Computed values

SrGa₂Si₂ (space group P-3m1, #164); r2SCAN meta-GGA; lightness (L*) 73; a* coordinate in CIELAB color space 5; CIELAB b* -10; CIELAB chroma 11
Y₆Rh₅Pd (space group Cmmm, #65); r2SCAN meta-GGA; lightness (L*) 73; a* coordinate in CIELAB color space 9; CIELAB b* 12; CIELAB chroma 15
La₅Si₃C (space group P6₃/mcm, #193); r2SCAN meta-GGA; lightness (L*) 74; a* coordinate in CIELAB color space -1; CIELAB b* 1; CIELAB chroma 1
Ca₂Ir₃Sn (space group R-3m, #166); r2SCAN meta-GGA; lightness (L*) 86; a* coordinate in CIELAB color space 0.00; CIELAB b* 10; CIELAB chroma 10